(11-20) YCo2Zn surface (#160), 8.0 Å thick by r²SCAN (remark: doubtful: it includes the strain energy of another functional's geometry) -> specific surface energy 1.76 J/m2
Sc3RuCoAlGa3 (P-6) by PBEsol -> formation energy per atom -0.58 eV per atom
Ti2FePt2CuAl2 (#115), Ni on the Cu site, 1 of 4 replaced by PBEsol -> substitutional energy -0.43 eV
(110) V3SiC surface (#63), 11.5 Å thick by LDA -> near-Fermi-level density of states (DOS, window half-width ≈ 0.2 eV) 0.735 states/eV per atom
Cd5HgSe4Te2 (#8), neutral Se vacancy (site 4 of 4), 36-atom host supercell by r²SCAN+rVV10 -> calculated max. energy gap near E_F 0.934 eV, calculated E_LUMO − E_HOMO 0.934 eV
(110) CoPt2Pd2 surface (#139), 5.7 Å thick by PBEsol -> net magnetization 0.65 μB/atom
(100) Fr4OCl2 surface (#139), 5.8 Å thick by PET-MAD-S 1.6 (machine-learned potential) -> specific surface energy 0.06 J/m2
RhAl6Ge2 (#189) by PBEsol -> near-Fermi-level density of states (DOS, window half-width ≈ 0.2 eV) 0.209 states/eV per atom, G_H 57.03 GPa, Hill-averaged Young's modulus 143.6 GPa, c11 189.8 GPa, c12 75.85 GPa, c13 49.38 GPa